Calculated properties

With r2SCAN meta-GGA, we obtain for cubic SrPbAlNbO6 [F-43m, No. 216] (remark: doubtful: the cell and its end members may not have kept one structure) an energy of mixing from Sr2AlNbO6 and Pb2AlNbO6 in the Fm-3m structure of -0.433 meV/atom.